Compound & Space group & System & Theory & Calculated band gap [eV] \\
\hline
LuO$_{2}$ & C2/m, monoclinic & (010) facet, 7.1 Å thick & optB88-vdW & 2.5 \\
V$_{2}$Ta$_{3}$C$_{5}$ & C2/m, monoclinic & (100) facet, 8.9 Å thick & DFT (PBEsol) & 0.0 \\
AlAg$_{4}$Sc$_{5}$ & P4/mmm, tetragonal & - & HSE12 & 0.0 \\
GdRbO$_{2}$ & R-3m, rhombohedral & (11-20) facet, 3.5 Å thick & DFT-LDA & 1.9 \\